rev-vdW-DF2 run on stack of α-In2Se3-type Ga2Se3 (fourfold side down), α-In2Se3-type Ga2Se3 (fourfold side up) and α-In2Se3-type Ga2Se3 (fourfold side down) (bottom to top) in AbBcA BcAaB AbBcA stacking, anion positions in capital letters, lowest atomic plane first (remark: not checked against measurements) finished: in-plane lattice parameter a constrained to the monolayer value = 3.808 angstrom, binding energy per interface between layers = 16.88 meV/Å^2, electrostatic potential difference (vacuum above minus vacuum below) = -1103.4 mV, out-of-plane 2D polarization (positive upward) = -9.770 pC/m
r2SCAN+rVV10 run on 8-layer stack of BN in Ab Bc Ca Ab Bc Ca Ab Bc stacking, anion positions in capital letters, lowest atomic plane first finished: in-plane lattice parameter a constrained to the monolayer value = 2.498 angstrom, electrostatic potential difference (vacuum above minus vacuum below) = 866.2 mV, out-of-plane 2D polarization (positive upward) = 7.669 pC/m
LDA run on 5-layer stack of MoS2 in AbA BcB CaC BcB CaC stacking, anion positions in capital letters, lowest atomic plane first (remark: not checked against measurements) finished: in-plane lattice parameter a constrained to the monolayer value = 3.120 angstrom, electrostatic potential difference (vacuum above minus vacuum below) = -168.2 mV, out-of-plane 2D polarization (positive upward) = -1.489 pC/m
optB86b-vdW run on van der Waals stack of 5 WS2 sheets in the order AbA, CaC, AcA, CaC, AbA, anion positions in capital letters, lowest atomic plane first (remark: not checked against measurements) finished: in-plane lattice parameter a constrained to the monolayer value = 3.168 angstrom, binding energy per interface between layers = 25.25 meV/Å^2, electrostatic potential difference (vacuum above minus vacuum below) = 0.0 mV, out-of-plane 2D polarization (positive upward) = 0.000 pC/m
LDA run on stack of α-In2Se3 (fourfold side down), α-In2Se3 (fourfold side up) and α-In2Se3 (fourfold side down) (bottom to top) in AbBcA CbAaC BcCaB stacking, anion positions in capital letters, lowest atomic plane first (remark: not checked against measurements) finished: in-plane lattice parameter a constrained to the monolayer value = 3.982 angstrom, electrostatic potential difference (vacuum above minus vacuum below) = -1295.1 mV, out-of-plane 2D polarization (positive upward) = -11.467 pC/m
r2SCAN+rVV10 run on a parallel bilayer of HfS2 on ZrS2 sliding from AbC AbC to AbC BcA stacking, sites lettered from the bottom, anions in capitals, strained to a common lattice (remark: not checked against measurements) finished: lattice constant a = 3.651 angstrom, biaxial strain ε applied to the ZrS2 layer = -0.70 %, biaxial strain ε applied to the HfS2 layer = 0.66 %, Δ(V_vac,top − V_vac,bottom) = -13.8 mV, switchable P_2D (half the absolute change in vertical dipole per area) = 0.061 pC/m, interlayer binding energy (in AbC AbC stacking) = 17.13 meV/Å²
LDA run on 5-layer stack of WSe2 in AbA BcB AbA BcB CaC stacking, anion positions in capital letters, lowest atomic plane first (remark: not checked against measurements) finished: in-plane lattice parameter a constrained to the monolayer value = 3.252 angstrom, electrostatic potential difference (vacuum above minus vacuum below) = -133.3 mV, out-of-plane 2D polarization (positive upward) = -1.180 pC/m
rev-vdW-DF2 run on a 4-layer stack of MoSe2 in AbA BcB CaC AcA stacking, sites lettered from the bottom, anions in capitals (remark: not checked against measurements) finished: in-plane lattice parameter a constrained to the monolayer value = 3.294 angstrom, binding energy per interface between layers = 22.74 meV/Å^2, electrostatic potential difference (vacuum above minus vacuum below) = -110.2 mV, out-of-plane 2D polarization (positive upward) = -0.976 pC/m
LDA run on a stack of MoS2, MoS2 and WS2 (bottom to top) in AbA BaB AbA stacking, sites lettered from the bottom, anions in capitals, strained to a common lattice (remark: not checked against measurements) finished: lattice constant a = 3.124 angstrom, electrostatic potential difference (vacuum above minus vacuum below) = 40.5 mV, out-of-plane 2D polarization (positive upward) = 0.359 pC/m
LDA run on an antiparallel bilayer of SnS2 on H-MoTe2 sliding from AbA BaC to AbA CbA stacking, sites lettered from the bottom, anions in capitals, strained to a common lattice (remark: not checked against measurements) finished: lattice constant a = 3.534 angstrom, Δ(V_vac,top − V_vac,bottom) = -7.5 mV, switchable P_2D (half the absolute change in vertical dipole per area) = 0.033 pC/m, interlayer sliding barrier starting from the AbA BaC configuration = 33.80 meV per unit cell, area-normalized sliding barrier from the AbA BaC state = 3.124 meV/Å^2, sliding barrier (out of AbA CbA stacking) = 20.50 meV per unit cell
LDA run on antiparallel bilayer of CdI2-type PbCl2 on InSe sliding from AbbA BaC to AbbA CbA stacking, stacking notation starts at the bottom, capitals mark anions, common in-plane lattice imposed on the layers (remark: not checked against measurements) finished: lattice constant a = 4.011 angstrom, Δ(V_vac,top − V_vac,bottom) = 51.1 mV, switchable P_2D (half the absolute change in vertical dipole per area) = 0.226 pC/m, sliding barrier (out of AbbA BaC stacking) = 19.08 meV per unit cell, sliding barrier per area (out of AbbA BaC stacking) = 1.370 meV/Å², sliding barrier (out of AbbA CbA stacking) = 18.30 meV per unit cell
rev-vdW-DF2 run on a 4-layer stack of InSe in AbbA BccB CaaC AccA stacking, sites lettered from the bottom, anions in capitals (remark: not checked against measurements) finished: in-plane lattice parameter a constrained to the monolayer value = 4.035 angstrom, binding energy per interface between layers = 15.75 meV/Å^2, electrostatic potential difference (vacuum above minus vacuum below) = -14.5 mV, out-of-plane 2D polarization (positive upward) = -0.128 pC/m
LDA run on R-stacked bilayer H-MoTe2 along the AbA BcB → AbA CaC sliding path, P⊥ = 1 GPa, sites bottom → top, anions uppercase (remark: not checked against measurements) finished: in-plane lattice parameter a constrained to the monolayer value = 3.465 angstrom, Δ(V_vac,top − V_vac,bottom) = 169.6 mV, switchable P_2D (half the absolute change in vertical dipole per area) = 0.751 pC/m, sliding activation barrier Ea = 37.77 meV per unit cell, sliding energy barrier per unit area = 3.633 meV/Å^2, maximum lateral force per unit area during interlayer sliding = 926 MPa
r2SCAN+rVV10 run on antiparallel-stacked SnS2 bilayer (interlayer sliding, AbC AcB → AbC BaC), anion positions in capital letters, lowest atomic plane first finished: in-plane lattice parameter a constrained to the monolayer value = 3.655 angstrom
LDA run on a stack of MoSe2, MoSe2 and WSe2 (bottom to top) in AbA BcB CbC stacking, sites lettered from the bottom, anions in capitals, strained to a common lattice (remark: not checked against measurements) finished: lattice constant a = 3.247 angstrom, electrostatic potential difference (vacuum above minus vacuum below) = -24.2 mV, out-of-plane 2D polarization (positive upward) = -0.214 pC/m